| Compound | System | Functional | Remark | ΔW$_{sep}$ per solute atom (Rice-Wang), solute at the most stable site of either fracture surface, negative for embrittlement [eV] |
|---|---|---|---|---|
| W at the Σ11 (332)[1-10] symmetric tilt grain boundary in fcc Cu | one solute atom per 1.20 nm² | PBEsol | only its sign in r2SCAN was checked against measurements | 0.19 |